Simulation summary

Within TM, In2Mg6Sr (space group P4/mmm) is found to have a volume of 25 Å³ per atom.
Within r²SCAN, ordered ZnS0.5Se0.5 (space group I-42d) (-1% biaxial strain parallel to (110)) is found to have a volume of 21 Å³ per atom.
Within PET-OMat-S (machine-learned potential), WTaN2 (space group P-6) is found to have a volume of 11 Å³ per atom.
Cs2SeI4 (space group I4/mmm) (-1.5% biaxial strain parallel to (001)) was studied in PET-OMAD-S+D3(BJ) (machine-learned potential), where its volume equals 44 Å³ per atom.